First-principles data

Calculations on Al2 Ba1 Pt2 [P21/c] with DFT-r2SCAN yield a mean Bader basin volume (Ba) of 27.2 Å³, a mean Bader basin volume (Pt) of 34.6 Å³ and a mean Bader basin volume (Al) of 9.0 Å³. Calculations on hilgardite-1A (Ca2B5O9Cl·H2O) [P1] with DFT-r2SCAN yield a mean Bader basin volume (Ca) of 12.5 Å³, a mean Bader basin volume (H) of 2.2 Å³, a mean Bader basin volume (B) of 1.3 Å³, a mean Bader basin volume (O) of 14.0 Å³ and a mean Bader basin volume (Cl) of 29.8 Å³. With r²SCAN+rVV10, we obtain for Bi2 La1 Rh1 [I4/mmm] a mean Bader basin volume (La) of 22.7 Å³, a mean Bader basin volume (Rh) of 20.6 Å³ and a mean Bader basin volume (Bi) of 31.4 Å³. Calculations on KI [Fm-3m] with r²SCAN+rVV10 yield a mean Bader basin volume (K) of 22.9 Å³ and a mean Bader basin volume (I) of 63.0 Å³. Calculations on Sn3O2F2 [Pnma] with r²SCAN+rVV10 yield a mean Bader basin volume (Sn) of 25.6 Å³, a mean Bader basin volume (O) of 13.2 Å³ and a mean Bader basin volume (F) of 17.8 Å³. With r²SCAN+rVV10, we obtain for Al1 Ga1 Sr2 Te5 [Cmc21] a mean Bader basin volume (Sr) of 20.6 Å³, a mean Bader basin volume (Ga) of 17.1 Å³, a mean Bader basin volume (Al) of 9.3 Å³ and a mean Bader basin volume (Te) of 43.3 Å³. With DFT-r2SCAN, we obtain for Hf1 Pt6 Zn5 [Cmmm] a mean Bader basin volume (Hf) of 11.5 Å³, a mean Bader basin volume (Pt) of 18.9 Å³ and a mean Bader basin volume (Zn) of 10.6 Å³. With DFT-r2SCAN, we obtain for Y2Ni3RhGa4 [P-4m2] a mean Bader basin volume (Y) of 15.3 Å³, a mean Bader basin volume (Ni) of 16.2 Å³, a mean Bader basin volume (Rh) of 20.2 Å³ and a mean Bader basin volume (Ga) of 15.9 Å³. Calculations on Rb2Hg3Se4 [Ibam] with r²SCAN+rVV10 yield a mean Bader basin volume (Rb) of 28.5 Å³, a mean Bader basin volume (Hg) of 26.2 Å³ and a mean Bader basin volume (Se) of 34.2 Å³. With DFT-r2SCAN, we obtain for Bi4O5F2 [P-1] a mean Bader basin volume (Bi) of 21.6 Å³, a mean Bader basin volume (O) of 15.4 Å³ and a mean Bader basin volume (F) of 15.3 Å³. With DFT-r2SCAN, we obtain for Ba1 O8 Sn1 V2 [P-3] a mean Bader basin volume (Ba) of 24.7 Å³, a mean Bader basin volume (Sn) of 9.7 Å³, a mean Bader basin volume (V) of 7.7 Å³ and a mean Bader basin volume (O) of 16.9 Å³. With DFT-r2SCAN, we obtain for ScCo2NiC [P4/mmm] a mean Bader basin volume (Sc) of 10.0 Å³, a mean Bader basin volume (Co) of 12.7 Å³, a mean Bader basin volume (Ni) of 12.8 Å³ and a mean Bader basin volume (C) of 8.9 Å³. Calculations on Cd2 Sm1 [P6/mmm] with DFT-r2SCAN yield a mean Bader basin volume (Sm) of 21.6 Å³ and a mean Bader basin volume (Cd) of 26.8 Å³. With DFT-r2SCAN, we obtain for Ba2 Sn5 Zn3 [Ibam] a mean Bader basin volume (Ba) of 28.4 Å³, a mean Bader basin volume (Zn) of 20.1 Å³ and a mean Bader basin volume (Sn) of 31.0 Å³. With r²SCAN+U+rVV10, we obtain for Br6 Cl2 Fe2 Sn1 [P-3] a mean Bader basin volume (Fe) of 12.3 Å³, a mean Bader basin volume (Sn) of 22.9 Å³, a mean Bader basin volume (Br) of 37.8 Å³ and a mean Bader basin volume (Cl) of 35.1 Å³. Calculations on Nb2Se9 [P-1] with r²SCAN+rVV10 yield a mean Bader basin volume (Nb) of 13.0 Å³ and a mean Bader basin volume (Se) of 28.6 Å³. Calculations on Br5 Cs2 Se1 U1 [I4mm] with r²SCAN+U yield a mean Bader basin volume (Cs) of 40.2 Å³, a mean Bader basin volume (U) of 19.1 Å³, a mean Bader basin volume (Se) of 42.1 Å³ and a mean Bader basin volume (Br) of 40.4 Å³. With r²SCAN+rVV10, we obtain for Au6 S5 Tl4 [P31m] a mean Bader basin volume (Tl) of 28.7 Å³, a mean Bader basin volume (Au) of 25.4 Å³ and a mean Bader basin volume (S) of 23.2 Å³. Calculations on Bi2 K1 Rb1 Sn2 [P3m1] with r²SCAN+rVV10 yield a mean Bader basin volume (Rb) of 31.8 Å³, a mean Bader basin volume (K) of 24.1 Å³, a mean Bader basin volume (Sn) of 42.0 Å³ and a mean Bader basin volume (Bi) of 46.8 Å³. Calculations on C16H10N4O4 [P-1] with r²SCAN+rVV10 yield a mean Bader basin volume (C) of 9.0 Å³, a mean Bader basin volume (H) of 6.2 Å³, a mean Bader basin volume (O) of 15.6 Å³ and a mean Bader basin volume (N) of 19.2 Å³. Calculations on Ba3NpPu2O9 [P-3m1] with r²SCAN+U yield a mean Bader basin volume (Ba) of 25.3 Å³, a mean Bader basin volume (Np) of 15.8 Å³, a mean Bader basin volume (Pu) of 15.5 Å³ and a mean Bader basin volume (O) of 15.3 Å³. With DFT-r2SCAN, we obtain for Ag2 Ga1 Sc1 [P63/mmc] a mean Bader basin volume (Sc) of 12.1 Å³, a mean Bader basin volume (Ag) of 21.7 Å³ and a mean Bader basin volume (Ga) of 18.6 Å³. With DFT-r2SCAN, we obtain for Ga1 Hf1 Ni1 Ru1 [F-43m] a mean Bader basin volume (Hf) of 12.4 Å³, a mean Bader basin volume (Ni) of 13.7 Å³, a mean Bader basin volume (Ru) of 18.8 Å³ and a mean Bader basin volume (Ga) of 13.3 Å³. With DFT-r2SCAN, we obtain for As3 Hf1 Y2 [I4/mmm] a mean Bader basin volume (Y) of 15.0 Å³, a mean Bader basin volume (Hf) of 15.3 Å³ and a mean Bader basin volume (As) of 30.3 Å³. With DFT-r2SCAN, we obtain for Au1 Ba1 Pd1 Sn2 [P4/nmm] a mean Bader basin volume (Ba) of 26.7 Å³, a mean Bader basin volume (Pd) of 23.5 Å³, a mean Bader basin volume (Au) of 28.8 Å³ and a mean Bader basin volume (Sn) of 24.3 Å³. With DFT-r2SCAN, we obtain for Ir3 Ti5 [P63/mcm] a mean Bader basin volume (Ti) of 10.6 Å³ and a mean Bader basin volume (Ir) of 24.5 Å³. With DFT-r2SCAN, we obtain for Eu1 Ge3 Rh1 [I4mm] a mean Bader basin volume (Eu) of 19.4 Å³, a mean Bader basin volume (Rh) of 20.6 Å³ and a mean Bader basin volume (Ge) of 19.2 Å³. With r²SCAN+U+rVV10, we obtain for NiO2 [P63mc] a mean Bader basin volume (Ni) of 6.7 Å³ and a mean Bader basin volume (O) of 11.1 Å³. With DFT-r2SCAN, we obtain for In3 O12 Sb5 [I-43m] a mean Bader basin volume (In) of 11.9 Å³, a mean Bader basin volume (Sb) of 20.8 Å³ and a mean Bader basin volume (O) of 13.1 Å³. With r²SCAN+U+rVV10, we obtain for Rb2CuBr2Cl2 [Cmce] a mean Bader basin volume (Rb) of 27.7 Å³, a mean Bader basin volume (Cu) of 11.3 Å³, a mean Bader basin volume (Br) of 41.8 Å³ and a mean Bader basin volume (Cl) of 26.7 Å³. With DFT-r2SCAN, we obtain for UCo2Si2 [I4/mmm] a mean Bader basin volume (U) of 19.2 Å³, a mean Bader basin volume (Co) of 13.1 Å³ and a mean Bader basin volume (Si) of 14.3 Å³. Calculations on C10H10Br4I2N2O2U [P-1] with r²SCAN+rVV10 yield a mean Bader basin volume (Br) of 40.8 Å³.